{"compound": "orthorhombic ordered Ge0.5Sn0.5O", "space_group": "No. 28", "method": "HSE06@PBE", "theoretical E_g^dir [eV]": 3.084}
{"compound": "InNbS4", "space_group": "P-6m2", "method": "MS2", "near-Fermi-level density of states (DOS, window half-width ≈ 0.2 eV) [states/eV per atom]": 0.934}
{"compound": "rhombohedral ordered AgCl0.5Br0.5", "space_group": "No. 166", "method": "HSE06@PBE", "theoretical E_g^dir [eV]": 2.046}
{"compound": "La2FeTiO6", "space_group": "P4/mmm", "system": "at 1.5 GPa", "method": "DFT (PBE)", "atomic volume [Å^3/atom]": 12}
{"compound": "hexagonal TaN", "space_group": "No. 194", "system": "-4.5% biaxial strain in the (0001) plane, other dimensions held", "method": "DFT (PBEsol)", "lowest zone-centre optic mode frequency (negative when imaginary) [cm⁻¹]": 167.9}
{"compound": "tetragonal CdSnTe2", "space_group": "No. 99", "method": "TPSS", "near-Fermi-level density of states (DOS, window half-width ≈ 0.2 eV) [states/eV per atom]": 0.366}
{"compound": "Fe2PtNi", "space_group": "Cmmm", "method": "DFT (LDA)", "total magnetic moment per atom [μB per atom]": 1.5}
{"compound": "trigonal LuCuBiI", "space_group": "No. 156", "method": "mBJ", "remark": "doubtful: the gap is so narrow that the bands may be inverted", "electron effective mass [m_e]": 0.16}
{"compound": "orthorhombic Na4SbNbAs4", "space_group": "No. 23", "method": "MS2", "remark": "doubtful: it includes the strain energy of another functional's geometry", "ΔH_f [eV per atom]": -0.3}
{"compound": "monoclinic Al12As9SbP2", "space_group": "No. 6", "system": "+1.2% biaxial strain in the (010) plane", "method": "DFT (PBEsol)", "directional harmonic mean hole mass ⟨1/m_h*⟩⁻¹ [m_e]": 0.239}
{"compound": "Al3GaP4", "space_group": "P-43m", "system": "-0.75% uniaxial strain along [001]", "method": "DFT (PBEsol)", "lowest zone-centre optic mode frequency (negative when imaginary) [cm⁻¹]": 112.2, "average high-frequency dielectric constant": 8.884, "static refractive index n(0) averaged over directions": 2.981}
{"compound": "calcite-type AlBO3", "method": "DFT (PBE)", "directional harmonic mean hole mass ⟨1/m_h*⟩⁻¹ [m_e]": 1.292}